First-principles data

Formula	Symmetry	Functional	Remark	Result
Br2 Cl2 K1 Rb1 Tl2	P2/m	DFT (r2SCAN)	doubtful	direction-averaged hole mass mh (harmonic mean) 1.263 m_0
Ca1 Cs1 H6 Ir1	F-43m	DFT-LDA	doubtful	direction-averaged hole mass mh (harmonic mean) 7.550 m_0
Zn3CdSeS2Te	Cm	SOGGA	-	direction-averaged hole mass mh (harmonic mean) 0.250 m_0
Hg1 Mg2 Te8 Zn5	P3m1	DFT (r2SCAN)	-	direction-averaged hole mass mh (harmonic mean) 0.303 m_0
Pb6 S5 Se1	P-3m1	TASK	doubtful	direction-averaged hole mass mh (harmonic mean) 0.186 m_0
Tl2PdO2	Cmc21	HLE17	-	direction-averaged hole mass mh (harmonic mean) 0.827 m_0
F9 Lu2 Sc1	R-3	rev-vdW-DF2	-	direction-averaged hole mass mh (harmonic mean) 2.868 m_0; excess enthalpy over a mechanical mixture of P-3m1 LuF3 and P-3m1 ScF3 4.805 meV atom⁻¹
K3 S2 Se2 V1	Cmm2	DFT (PBEsol)	doubtful	direction-averaged hole mass mh (harmonic mean) 6.617 m_0